When trigonal Sn5Si2C (P3m1) (P = 4 GPa) is calculated with PBEsol, the density of states within about 0.2 eV of the Fermi energy is 0.283 states/eV per atom.
When TaNi2Al3 (P4/mmm) is calculated with HSE06, the density of states within about 0.2 eV of the Fermi energy is 0.273 states/eV per atom.